crystal, case, method, remark, segregation energy from the film's middle (negative if favorable) [eV per Zr]
a free-standing (110) film of 6 cation layers cut from rutile (P42/mnm) TiO2, "2×1 cell, bare, doped with 1 Zr for Ti per 38 Å² cell, dopants in the outermost cation layer", r2SCAN on r2SCAN+rVV10 geometries, the same calculation in r2SCAN+rVV10 missed its lab check, 0.072